Computed values

Task: estimate the r2SCAN+rVV10 on rescaled rev-vdW-DF2 geometries result for an adsorbed layer of atomic oxygen on the Si/Ti-terminated TiSi(210) surface (axes b < c < a, 5.1 O atoms/nm²) (remark: the same calculation in rev-vdW-DF2 missed its lab check on pure metals).
Answer: per-O average adsorption energy relative to gaseous H2O minus gaseous H2, negative if exothermic -1.58 eV

Q: What does r2SCAN+rVV10 on rescaled rev-vdW-DF2 geometries give for a layer of atomic O on the ferromagnetic Co(0001) surface (4.2 O/nm²) (remark: the same calculation in rev-vdW-DF2 missed its lab check on pure metals)?
A: The per-O average adsorption energy relative to gaseous H2O minus gaseous H2, negative if exothermic is -0.36 eV.

Task: estimate the rev-vdW-DF2 result for a layer of atomic O on the Si/Ti-terminated C54-TiSi2(131) surface (axes a < b < c, 5.4 O atoms/nm²) (remark: this method missed its lab check on pure metals).
Answer: per-O average adsorption energy relative to gaseous H2O minus gaseous H2, negative if exothermic -1.70 eV